When tetragonal Ca2SeH2 (space group I4/mmm) is calculated with r2SCAN-L, the E_f is -1.24 eV atom⁻¹. We ran PBEsol on cubic BaCa (space group Fd-3m) (keeping the BaSr lattice) (remark: doubtful) and found that its average Fermi velocity is 1.891 10⁵ m/s. We ran MS1 on cubic V2MoCr (space group F-43m) ((001) plane strained biaxially by -1.5%) and found that its electronic density of states near the Fermi level (within about 0.2 eV) is 0.842 states/eV per atom, its average Fermi velocity is 5.048 10⁵ m/s, its strain energy Es is 8.085 meV per atom and its average of the two in-plane principal stresses (tension taken as positive) is -6.662 GPa. When orthorhombic PbMg3Se2Te2 (space group Amm2) is calculated with PBEsol, the theoretical lowest direct band-gap energy E_dir is 2.167 eV. We ran HSE06 on trigonal Zn2SeTe (space group P3m1) (pressurized to 2 GPa) and found that its lowest optical phonon frequency at Γ (imaginary shown as negative) is 28.02 1/cm. We ran PET-OMAD-S (machine-learned potential) on hexagonal IrRh (space group P-6m2) and found that its elastic constant C44 is 122.1 GPa, its VRH Poisson's ratio is 0.294, its longitudinal wave speed cL in a polycrystal is 5.523 km s⁻¹, its shear sound speed (polycrystalline) is 2.985 km s⁻¹ and its elastic Debye temperature θD is 413.9 K. We ran r2SCAN+rVV10 on NbPt2Se4Te2 (space group C2/m) (on the lattice of VPt2Se4Te2) and found that its lowest optical phonon frequency at Γ (imaginary shown as negative) is -143.5 1/cm. We ran PBEsol on tetragonal In4GeS3 (space group I4/mmm) and found that its elastic constant C33 is 130.4 GPa, its elastic constant C44 is 28.67 GPa, its VRH Poisson's ratio is 0.280, its longitudinal wave speed cL in a polycrystal is 4.366 km s⁻¹, its shear sound speed (polycrystalline) is 2.414 km s⁻¹ and its elastic Debye temperature θD is 287.4 K.